Simulation summary

trigonal MoSeS (space group P3̄m1, #164) was studied in r²SCAN + spin-orbit coupling (remark: The undoped crystal's own electrons and holes change the coefficient by 10 μV/K or more up to 10¹⁹ per cm³ at 900 K, and the second set's often at heavier doping and lower temperature too. Those values hang on the gap, and on giving electrons and holes the same relaxation time. r2SCAN usually makes a gap too narrow. HSE06 gives these bands a gap of 1.26 eV), where its thermopower S (undoped, T = 600 K) equals -203 μV K⁻¹ and its thermopower S (undoped, T = 900 K) equals -127 μV K⁻¹.

tetragonal Cu₂GaBSe₄ (space group I4̄, #82) was studied in r2SCAN meta-GGA, where its root-mean-square displacement of selenium along the c axis at 298 K equals 0.085 Å and its rms displacement of Se perpendicular to c at 298 K equals 0.083 Å.

Within r2SCAN meta-GGA, AgInS2 (space group R-3m) is found to have a centre of the most intense infrared absorption band of 163 cm^-1, an infrared intensity IIR of the strongest IR-active phonon of 1220 km/mol, a sum of IR intensities of 1682 km/mol and a frequency of the highest polar LO mode of 280 cm^-1.

Within r²SCAN + spin-orbit coupling, holes in NaAlGe (space group P4/nmm) (remark: The undoped crystal's own electrons and holes change the coefficient by 10 μV/K or more up to 10²⁰ per cm³ at 300 K, up to 10²¹ at 600 K and up to 10²¹ at 900 K, and the second set's often at heavier doping and lower temperature too. Those values hang on the overlap, and on giving electrons and holes the same relaxation time. r2SCAN can close a real gap. HSE06 gives these bands no gap) is found to have a (PF/τ)_max (300 K) of 15 ×10¹⁰ W/(m K² s), a (PF/τ)_max (600 K) of 35 ×10¹⁰ W/(m K² s) and a (PF/τ)_max (900 K) of 49 ×10¹⁰ W/(m K² s).

triclinic Y₄Zr₃O₁₂ (space group P1, #1) was studied in r2SCAN meta-GGA (remark: without LO-TO splitting), where its top zone-centre optical mode equals 712 cm^-1.

monoclinic Ag₂Ga₂TeS₃ (space group C2, #5) was studied in r2SCAN meta-GGA (remark: signs depend on the cell's orientation), where its e34 equals 0.14 C/m² and its e36 equals 0.14 C/m².

rhombohedral Mg₂FeAsO₆ (space group R3, #146) was studied in r²SCAN+U, where its heat capacity per unit mass at constant volume and 298 K equals 0.652 J/g·K.

Within r2SCAN meta-GGA, tetragonal ScGeNbO₆ (space group P4₂nm, #102) (temperature: 600 K) is found to have a phonon frequency at 50% of cumulative κ_lat (grain size 100 nm) of 107 cm^-1 and a phonon frequency at 90% of cumulative κ_lat (grain size 100 nm) of 300 cm^-1.